[DFT-PBEsol] interstitial N at the coincidence interface of Al3Sc(111) with N-terminated wurtzite AlN(000-1), 1 solute per 1.16 nm², 4:13 surface unit cell match, twist angle 13.9°, AlN strain 3.2% and 3.2% (remark: not checked against measurements; an idealized interface, with no sites tried inside the AlN): segregation energy of the most favorable segregation site, with respect to an interstitial site in bulk Al3Sc (negative for binding) = -1.28 eV
[rev-vdW-DF2] HfH(cyclo[CCHCHCHCH])Cp(NH)Cl adsorbed on Hf/N-terminated HfN(100) (remark: this method missed its lab check; some starts fell apart, so it may be short-lived): formation energy relative to Hf(s), CH4(g), HCl(g), NH3(g) and H2(g) = 3.58 eV